Relaxed structures from a DFT study of Al on Si's site next to F on O's site in Si2N2O (Cmc21)

They can include metastable forms and reference structures, such as a clean host or a free molecule. Learned potentials proposed many of the starting structures, and made any amorphous part.

A periodic cell (AlFN64O31Si63, charge -2), relaxed in r2SCAN:
160
Lattice="-4.4423 -8.2515 -9.7119 4.4423 8.2515 -9.7119 13.327 2.7505 0" pbc="T T T"
N 1.941 -0.683 -17.753
N 6.382 2.07 -17.76
N 11.394 2.067 -17.75
O 8.889 1.157 -17.257
O 13.328 3.904 -17.227
Si 1.571 0.821 -16.985
Si 7.313 0.828 -17.002
Si 10.46 0.833 -16.998
Si 11.75 3.578 -16.99
N 2.498 -2.079 -15.336
N 1.958 0.675 -15.318
N 6.948 0.688 -15.343
N 10.84 0.686 -15.324
N 2.502 3.43 -15.32
N 6.389 3.438 -15.327
N 11.396 3.425 -15.31
O 8.889 -1.151 -14.892
O 0.022 -1.154 -14.794
O 4.455 1.607 -14.824
O 8.89 4.349 -14.796
Si 10.44 -0.825 -14.576
Si 2.885 1.918 -14.562
Si 6.032 1.917 -14.563
Si 11.776 1.915 -14.558
Si 7.313 4.676 -14.568
Si 10.468 4.669 -14.563
Si 1.605 -0.841 -14.539
Si 7.315 -0.828 -14.545
N 2.444 -3.46 -12.925
N 6.283 -3.421 -12.883
N 2.028 -0.707 -12.893
N 6.985 -0.654 -12.924
N 10.792 -0.68 -12.895
N 2.504 2.077 -12.896
N 6.415 2.1 -12.905
N 11.403 2.057 -12.886
N 6.936 4.837 -12.898
N 10.855 4.81 -12.889
N 15.268 7.574 -12.888
O -0.041 -4.365 -12.384
O 8.889 1.217 -12.365
O 4.444 3.92 -12.374
O 13.37 3.862 -12.387
O 8.891 6.65 -12.391
Si 3.115 -1.971 -12.185
Si 7.307 0.808 -12.152
Si -1.61 -4.674 -12.14
Si 1.542 -4.666 -12.15
Al 5.584 -1.665 -12.101
Si 1.634 0.786 -12.144
Si 10.439 0.838 -12.133
Si 2.872 3.58 -12.136
Si 6.02 3.581 -12.142
Si 11.794 3.565 -12.138
Si 7.312 6.341 -12.144
Si 10.466 6.32 -12.142
F 4.72 -0.109 -11.773
N -1.968 -4.821 -10.463
N 1.912 -4.816 -10.471
N 6.939 -4.792 -10.457
N 2.541 -2.085 -10.483
N 1.962 0.682 -10.459
N 10.83 0.676 -10.459
N 2.49 3.437 -10.466
N 6.397 3.445 -10.471
N 11.406 3.428 -10.464
N 6.95 6.195 -10.467
N 10.834 6.179 -10.47
N 11.371 8.933 -10.469
N 15.261 8.946 -10.463
N 6.265 -2.028 -10.364
N 7 0.711 -10.444
O -0.018 -6.666 -9.957
O 0.022 -1.164 -9.966
O 8.895 4.353 -9.966
O 4.435 7.088 -9.959
O 13.325 7.106 -9.961
O 4.43 -3.999 -9.906
O 8.861 -1.173 -9.944
O 4.456 1.68 -9.869
Si -1.59 -6.329 -9.714
Si 1.557 -6.323 -9.719
Si 2.875 -3.583 -9.722
Si 5.99 -3.546 -9.707
Si 1.613 -0.853 -9.743
Si 7.266 -0.844 -9.719
Si 10.422 -0.831 -9.707
Si 2.876 1.927 -9.705
Si 6.044 1.923 -9.714
Si 11.779 1.91 -9.711
Si 7.32 4.678 -9.718
Si 10.469 4.667 -9.713
Si 6.003 7.425 -9.713
Si 11.752 7.427 -9.713
Si 14.899 7.433 -9.714
Si 16.189 10.203 -9.724
N -1.95 -6.186 -8.037
N 2.491 -3.43 -8.04
N 6.367 -3.449 -8.007
N 1.945 -0.685 -8.049
N 6.966 -0.676 -8.009
N 10.819 -0.684 -8.033
N 2.48 2.074 -8.033
N 6.411 2.075 -8.034
N 11.399 2.062 -8.038
N 6.941 4.82 -8.046
N 10.828 4.817 -8.043
N 11.381 7.569 -8.046
N 15.27 7.571 -8.038
O 8.885 6.658 -7.553
O -0.005 -4.35 -7.532
O 4.445 -1.587 -7.503
O 8.899 1.176 -7.507
O 4.441 3.903 -7.539
O 13.319 3.903 -7.531
Si -1.577 -4.675 -7.283
Si 1.573 -4.671 -7.287
Si 2.872 -1.921 -7.29
Si 6.023 -1.921 -7.287
Si 1.563 0.821 -7.294
Si 7.327 0.831 -7.277
Si 10.466 0.83 -7.276
Si 2.869 3.578 -7.283
Si 6.015 3.573 -7.29
Si 11.747 3.578 -7.271
Si 7.316 6.326 -7.286
Si 10.457 6.327 -7.275
N 2.497 -2.064 -5.611
N 6.389 -2.07 -5.601
N 1.932 0.682 -5.616
N 6.946 0.687 -5.599
N 10.838 0.682 -5.604
N 2.509 3.438 -5.605
N 6.365 3.423 -5.618
N 11.368 3.439 -5.609
N 10.819 6.189 -5.614
O 8.867 4.342 -5.169
O -0.008 -1.152 -5.099
O 8.89 -1.153 -5.1
O 4.428 1.577 -5.099
Si 1.563 -0.826 -4.858
Si 7.316 -0.827 -4.856
Si 10.463 -0.825 -4.851
Si 2.857 1.922 -4.855
Si 6 1.92 -4.855
Si 7.306 4.659 -4.857
Si 11.746 1.943 -4.839
Si 10.432 4.69 -4.81
N 1.935 -0.672 -3.182
N 6.949 -0.688 -3.18
N 2.466 2.068 -3.186
N 6.35 2.052 -3.177
N 11.383 2.077 -3.169
O 8.875 1.155 -2.674
O 13.288 3.912 -2.679
Si 1.521 0.836 -2.43
Si 7.302 0.832 -2.43
Si 10.456 0.844 -2.429
Si 11.677 3.658 -2.443
N 1.918 0.686 -0.757
